Computed values

r2SCAN+rVV10 gives TaP(001) grown on LaBi(100) (remark: the work of separation and contact potential missed their lab checks) an ideal work of separation (W_sep) of 1.23 J/m2 and a contact potential across the interface of 0.63 eV.
r2SCAN+rVV10 gives LaSn3(100) grown on Cu3NbS4(100) (remark: this method failed a lab check: work of separation) an ideal work of separation (W_sep) of 0.79 J/m2.
r2SCAN+rVV10 predicts that Y3TaO7(010) grown on Cu3TaS4(100) has an ideal work of separation (W_sep) of 0.72 J/m2 and an interface dipole barrier of -1.91 eV.
r2SCAN+rVV10 predicts that P4/mmm MnIr(110) on I41md NbP(001) (remark: the work of separation and contact potential missed their lab checks) has an ideal work of separation (W_sep) of 3.68 J/m2 and a contact potential across the interface of 0.26 eV.
r2SCAN+rVV10 predicts that SnO(001) grown on SiO2(001) [P4_32_12] has an ideal work of separation (W_sep) of 0.40 J/m2, a shortest distance across the interface of 2.30 Å and an interface dipole barrier of -0.92 eV.
r2SCAN+rVV10 gives Imma Zn2SnO4(001) [spinel (100)] on Fddd SrN6(001) an ideal work of separation (W_sep) of 0.73 J/m2 and an interface dipole barrier of -1.09 eV.
r2SCAN+rVV10 gives BiOI(001) grown on ZnRh2O4(100) an ideal work of separation (W_sep) of 0.62 J/m2 and an interface dipole barrier of -0.41 eV.
r2SCAN+rVV10 predicts that NaH(100) grown on AlAsO4(01-12) has an ideal work of separation (W_sep) of 1.23 J/m2 and an interface dipole barrier of -1.81 eV.
r2SCAN+rVV10 predicts that Sn(100)/LiTaO3(11−20) (remark: this method failed a lab check: a work of adhesion's change between two substrates) has a separation work of 0.31 J/m2 and an interfacial work of adhesion (bounded above by 2γ of the metal) of 0.31 J/m2.
r2SCAN+rVV10 gives Pb(001) on TiO2(100) (rutile structure) (remark: this method failed a lab check: a work of adhesion's change between two substrates) a separation work of 0.46 J/m2, an interfacial work of adhesion (bounded above by 2γ of the metal) of 0.46 J/m2 and a contact angle θ of 91 °.
r2SCAN+rVV10 predicts that ZnCl2(110) grown on B4C(010) has an ideal work of separation (W_sep) of 0.93 J/m2 and an interface dipole barrier of -0.34 eV.
r2SCAN+rVV10 gives NbAs(001) grown on UO3(110) (remark: this method failed a lab check: work of separation) an ideal work of separation (W_sep) of 0.75 J/m2.
r2SCAN+rVV10 predicts that Fddd TiGe2(010) on I-42d SiO2(101) (remark: this method failed a lab check: work of separation) has an ideal work of separation (W_sep) of 0.92 J/m2.
r2SCAN+rVV10 predicts that I41md NbP(001) on Pa-3 FeS2(100) (remark: this method failed a lab check: work of separation) has an ideal work of separation (W_sep) of 1.65 J/m2.
r2SCAN+rVV10 predicts that P3121 AlPO4(0001) on P63/mmc Sc2O2S(0001) has an ideal work of separation (W_sep) of 1.14 J/m2 and an interface dipole barrier of 0.99 eV.
r2SCAN+rVV10 gives F-43m AlSb(100) on F-43m InAs(100), fit 3 an ideal work of adhesion of 1.96 J/m2 and an interface dipole potential step of 0.18 eV.